DFT results

CsMnSe2 (space group Immm)
functional: r2SCAN+rVV10
net magnetization: 0.00 Bohr magnetons per atom

KTlRhF6 (space group P312)
functional: r2SCAN meta-GGA
net magnetization: 0.00 Bohr magnetons per atom